Calculated properties

We ran SevenNet-l3i5 (machine-learned potential) on substitutional Hg on the Cd site (Hg_Cd) in ordered Mg0.5Cd0.5SiP2 (No. 82) (site fraction 1/4) and found that its substitution energy is 0.60 eV. We ran r2SCAN on CsTeSe3 (001) (No. 14) (6.5 Å thick layer) and found that its E_surf is 0.18 J m⁻². We ran r2SCAN on the (101) surface of TaNb4Ge3 (I4/mcm) (9.1 Å film) and found that its N(E) within ~0.2 eV of EF is 0.552 states/eV per atom. We ran PBEsol on the (100) surface of CSi7 (C2/m) (7.5 Å film) and found that its E_surf is 0.07 J m⁻². When a sheet of AgAuCl4 (C2/c) (2 layers) is calculated with rVV10, the electron band mass is 1.87 mₑ. When FeRuAl6 (No. 31) is calculated with mBJ, the E_onset (α = 10 μm⁻¹) is 1.052 eV, the reflectivity R(λ = 589 nm) is 48.08 %, the real part of the complex refractive index at 589 nm is 4.810, the extinction coefficient κ (λ = 589 nm) is 1.817, the real part of the complex refractive index at 193 nm is 1.196 and the extinction coefficient κ (λ = 193 nm) is 2.638. When TiIrZn2 (F-43m) is calculated with PBEsol, the elastic modulus C44 is 86.60 GPa and the Poisson's ratio νH in the Hill approximation is 0.412. When the (0001) surface of Ni3Au2In2 (R-3m) (20.0 Å film) is calculated with WC (remark: doubtful: it includes the strain energy of another functional's geometry), the E_surf is 1.45 J m⁻². When MgScZr2 (110) (No. 99) (6.7 Å thick layer) is calculated with HSE06, the N(E) within ~0.2 eV of EF is 0.930 states/eV per atom. When Tl substituting for Si (site 1 of 2) in B3Si (Imma) (1 in 16) is calculated with LDA (remark: doubtful: the moment doesn't fit the electron count, so bands are partly filled on this k-mesh), the net μ_spin per cell is 0.872 Bohr magnetons and the max. atomic spin moment ms is 0.197 Bohr magnetons. We ran PBEsol on Pb3CdS2Se2 (11-20) (No. 166) (6.2 Å thick layer) and found that its ionization potential is 4.80 eV. When substitutional Si on the Ni site (Si_Ni) in delta-Al3Ni2 (site fraction 1/18) is calculated with PBEsol, the substitution energy is 1.54 eV. When substitutional O on the Se site (O_Se) in 2H-NbSe2 (site fraction 1/16) is calculated with r²SCAN+D3(BJ) (remark: doubtful: the cells may differ in a second way, such as a distortion that only some of them made, so their differences needn't come from the stated change), the substitution energy is -1.95 eV. When a (10-10) surface slab of WRu5 (~8 Å thick ({11-20} of the parent hexagonal lattice), outermost Ru replaced by Co) is calculated with LDA, the theoretical bandgap energy is 0.00 eV. When a neutral Hf vacancy (site 4 of 4) in Hf7TiC8 (P4/mmm) (32-atom cell, from the pure elements) is calculated with MACE-MPA-0 (machine-learned potential), the formation energy is 8.23 eV. When substitutional Nb on the Fe site (Nb_Fe) in L10 NiFe (site fraction 1/16) is calculated with PBEsol, the N(E) within ~0.4 eV of EF is 0.806 states/eV per atom, the spin polarization near the Fermi level is -26.00 %, the net μ_spin per cell is 45.77 Bohr magnetons and the max. atomic spin moment ms is 2.612 Bohr magnetons. When ordered WS0.25Te1.75 (No. 156) is calculated with r²SCAN+rVV10, the a-axis length is 3.487 angstrom and the lattice parameter c is 28.02 angstrom. When LaAgMoWO8 (No. 82) is calculated with PET-OMat-S (machine-learned potential), the G_Hill is 19.60 GPa, the Young's modulus (Voigt–Reuss–Hill average) is 53.73 GPa, the elastic modulus C11 is 106.7 GPa, the elastic modulus C12 is 57.87 GPa, the elastic modulus C13 is 49.90 GPa and the elastic modulus C33 is 97.13 GPa. When RuZn4 (110) (No. 87) (8.8 Å thick layer) is calculated with HISS, the WF is 3.40 eV. We ran PBEsol on a neutral As-site vacancy (V_As) (site 1 of 3) in ordered In0.4Al0.6As0.6Sb0.4 (No. 44) (50-atom cell, chemical potentials of the pure elements) and found that its formation energy is 2.50 eV. We ran PET-OMat-S (machine-learned potential) on ordered PbS0.2Te0.8 (No. 166) and found that its volume is 33.6 Å3/atom. When the (001) surface of rutile HfO2 (P42/mnm) (8.0 Å film) is calculated with PBEsol, the E_surf is 2.19 J m⁻². We ran PBEsol on TaNb2Si2Ge4 (No. 1) and found that its longitudinal sound speed in the polycrystalline material is 6.301 km s⁻¹, its speed of sound (shear waves, polycrystal) is 3.855 km s⁻¹ and its elastic Debye temperature θD is 509.9 K. When YbMgGe (No. 62) is calculated with PBEsol, the volume is 21.8 Å3/atom.